Simulation summary

Compound & Space group & Case & Method & Remark & Result \\
\hline
a-HfO2 functionalized with OH at 6.7 groups/nm² & - & surface Hf atom (bonded to 6 O, and to O of the adsorbate; 3.2 Å below the adsorbate-free surface's top heavy atom) beside intact adsorbed SiMe3(OEt), θ = 0.84 nm⁻² & r2SCAN ΔSCF on r2SCAN+rVV10 geometries & its lab check passed, but had no case like this; one small patch, and a learned potential made the glass; its calibration, in a metal, may not carry over; less sure for a transition metal in a compound & Hf 4f7/2 BE (vs. E_vac of the adsorbate-free surface, one-point calibration to experiment) 20.85 eV \\
cleavage of the NBr–Cl bond in gas-phase NClBr & - & - & CCSD(T)//ωB97X-D3(BJ) & not checked against measurements & bond strength (BDE, 0 K) 2.00 eV \\
polar Pca2₁ phase of ZrO2 with 3.12 cat.% Lu and 3.12 cat.% Nb & - & unstressed, one Zr30LuNbO64 special quasi-random structure, single-domain, long axis labelled 1, positive 3 along the polarization relative to the fluorite parent phase & PBEsol & not checked against measurements & piezoelectric coefficient e33 -1.55 C/m2; piezoelectric coefficient e31 -1.69 C/m2; piezoelectric coefficient e32 -1.81 C/m2; piezoelectric coefficient e15 -0.27 C/m2; piezoelectric coefficient e24 0.80 C/m2 \\
diamond cubic Si & Fd-3m & interstitial H next to interstitial O, charge -1, Cs symmetry, local vibrational mode: the 4th highest of 5, a bend or wag of H across its bond to Si & r²SCAN & - & Δω_harm (H→D at the defect) -216.7 cm⁻¹; harmonic isotopic frequency ratio ω_H/ωD (D substituted for the H atom of the defect) 1.380 \\
low-density a-InGaZnO4 (ρ = 5.24 g/cm³) & - & O atom (bonded to 1 In and 3 Zn; 3.32 Å from the defect) at interstitial H (charge -1; as H on metal; nearest metals Zn at 1.8 Å, In at 1.9 Å, In at 2.8 Å, Ga at 2.8 Å and In at 3.1 Å) & LAK on r2SCAN geometries & such values missed their lab check; a learned potential made the glass; usually not the lowest form at this charge & ¹⁷O QCC (C_Q) 2.51 MHz \\
Cu(100) with one Cu atom 3.6 Å below the surface replaced by Ta & - & - & r2SCAN+rVV10 on rescaled rev-vdW-DF2 geometries & the same calculation in rev-vdW-DF2 missed its lab check on pure metals & substitution energy of Ta for Cu relative to bulk Ta and bulk Cu 1.33 eV; E_segr from a like site at 5.4 Å depth to this site (negative if exothermic) 0.11 eV \\
perovskite cell of 8 SrTiO3 units with 1 of its strontium atoms replaced by magnesium & - & stress-free, space group Amm2, pseudocubic axes a ≤ b ≤ c, single domain at 0 K and fixed strain & LDA & the same calculation in r2SCAN+rVV10 missed its lab check; the cell is polar, so this may be a frozen ferroelectric's response; omits the quantum motion that keeps real SrTiO3 non-polar & dielectric constant along a between fields of ±1 MV/cm 112; P_ind along a at 1 MV/cm 9.80 μC/cm²; energy storage density at 1 MV/cm along the a axis 4.47 J/cm³ \\
6-atom Co cluster on α-SiO2(101) (cristobalite) with a surface F density of 4.9 nm⁻² & - & energetically best arrangement flat on the substrate & r2SCAN+rVV10 & - & minimum Co–Co distance within the cluster 2.26 Å; minimum distance to surface O atoms 2.29 Å; Q_Bader of the cluster 0.22 e; Hirshfeld-partitioned net spin moment on the supported cluster 12.0 μB; adhesion energy relative to the free cluster frozen in its supported geometry (positive = bound) 1.01 eV \\
reaction Ru(cymene)(tmm)* + O* → Ru(cyclo[C(CH(CH3)2)CHCHC(CH2)CHCH])(tmm)* + OH* on Ru(0001) & - & cymene: p-cymene, tmm: trimethylenemethane & RPBE//rev-vdW-DF2 & this method puts whole depositions too far uphill & reaction energy relative to isolated adsorbed species, without coadsorbate interactions -1.60 eV \\
amorphous InZnO_x (In/Zn = 2/1) & - & O atom (of a hydroxyl; neighbours Zn at 2.04 Å (which has 4 O), In at 2.21 Å (6 O), In at 2.27 Å (5 O); H at 0.981 Å; 0.98 Å from the defect) at interstitial H (charge +1; as a hydroxyl; nearest metals Zn at 2.4 Å, Zn at 2.5 Å, In at 2.6 Å, In at 2.7 Å and In at 2.9 Å) & HSE06 ΔSCF on r2SCAN geometries & a learned potential made the glass; without the cell's charged background, about 0.2 eV higher per unit of positive charge & O 1s core-level binding energy shift relative to the O average in the defect-free film 2.30 eV \\
IrAl (CsCl prototype), Σ3 (111)[1-10] symmetric tilt grain boundary, Cu on Al site & - & 0.62 nm² per solute atom & RPBE & not checked against measurements; the fracture surfaces are metastable & Rice-Wang change in work of separation per solute atom, solute left in its as-cleaved position (negative if embrittling) 0.15 eV \\
otherwise H-covered GaN(0001) & - & reaction NH2* + H* → NH3(g) (recombinative desorption) at two neighbouring top atoms (B-NH2 and Ga-H), H on three top atoms in four, 1.05 nm² cell & r2SCAN+rVV10 & the reference surface relaxed to a lower form & transition-state interatomic distance of the N–H bond made in the reaction 1.44 Å; transition-state interatomic distance of the Ga–H bond broken in the reaction 1.79 Å; transition-state interatomic distance of the B–N bond broken in the reaction 1.55 Å; lower limit of the transition-state imaginary frequency 1200 cm⁻¹ \\
elementary step cyclo[C(CHCH2)CHCHCHCH]* + O* -> cyclo[C(CHCH)CHCHCHCH]* + OH* on the Mo(110) surface & - & - & r2SCAN+rVV10//rev-vdW-DF2 & the same calculation in rev-vdW-DF2 missed its lab check & Ea relative to separately adsorbed reactants 1.39 eV \\
cyclo[C(CHCH3)CHCHCHCH] adsorbed on δ-phase Ni2Si(100) with Ni termination (axes b < a < c) & - & - & detailed balance with unit sticking on rev-vdW-DF2 & this method missed its lab check on binding energies & log₁₀ of the desorption rate coefficient in s⁻¹ at 200 °C -9.8; log₁₀ of the desorption rate coefficient in s⁻¹ at 300 °C -4.8; log₁₀ of the desorption rate coefficient in s⁻¹ at 400 °C -1.4 \\
adsorbed Rh(CH3C(CH2)CH3)(CO)2 on the aluminum/rhodium-terminated (110) surface of RhAl & - & - & r2SCAN+rVV10//rev-vdW-DF2 & the same calculation in rev-vdW-DF2 missed its lab check & formation energy relative to Rh(s), CH4(g), H2O(g) and H2(g) 5.06 eV \\
gaseous GeFBr2 & - & name: dibromofluorogermyl radical & ωB97M-V//ωB97X-D3(BJ) & not checked against measurements & vertical ionization potential 9.63 eV; adiabatic ionisation energy 8.56 eV; electron affinity (vertical) 3.00 eV; adiabatic electron affinity EA_ad 3.86 eV; negative-ion vertical detachment energy 4.39 eV \\
zinc-blende GeSi & F-43m & La on Ge's site & HSE06 & not converged with the cell's size; a charge may not be stable; not checked against measurements & free-to-bound emission linewidth at room temperature (electron capture in charge state 0) 0.25 eV \\
gaseous Ir(OH)⁻ & - & quartet, anion of: hydroxoiridium & ωB97X-D3(BJ) & a ground state's spin is unsure & iridium–oxygen distance 2.015 Å \\
Ta2N & P-31m & Mo migration by the vacancy mechanism, on Ta's site, paired with a vacancy of Ta & RPBE on r2SCAN geometries & the same calculation in r2SCAN missed its lab check & activation energy of diffusion at a fixed vacancy concentration 3.22 eV \\
(11-23) twin GB in MoP (WC prototype) & - & - & r2SCAN + Landauer transport & this method missed its lab check on pure metals' clean boundaries & RA 1.65 fΩ m²; mean electron reflection probability 54.2 %; Landauer conductance per unit area 0.3286 ×10¹⁵ S/m² \\
gas-phase abstraction from PtF6 by CH3 to form PtF5 and CH3F & - & - & CCSD(T)//ωB97X-D3(BJ) & the same calculation in ωB97M-V missed its lab check on transition metals' reaction enthalpies; strong spin-orbit coupling is left out & enthalpy of reaction at 298 K -278.1 kJ mol⁻¹ \\
amorphous Ta2O5 with 4.7 OH per 100 Å² of surface & - & reaction Ru(tmm)(CO)3 → Ru(tmm)(CO)2* + CO (Ru(tmm)(CO)3 = tricarbonyl(trimethylenemethane)ruthenium) at a full inhibitor layer of butanethiol (bound by BuSH + OH* → C4H9S* + H2O; 3.1 per nm²), less one molecule per cell,, 1.27 nm² periodic slab, gas held at 10 Pa & transition-state theory on HSE06-D3(BJ)//r2SCAN+rVV10 & not checked against measurements; an unconfirmed saddle; one patch of a glass that a learned potential made; the slab has a lower form; with estimated vibrations & log10 of the net rate per site in s⁻¹ at 150 °C, ignoring competing reactions -15.9; log10 of the net rate per site in s⁻¹ at 250 °C, ignoring competing reactions -13.1; log10 of the net rate per site in s⁻¹ at 350 °C, ignoring competing reactions -11.1 \\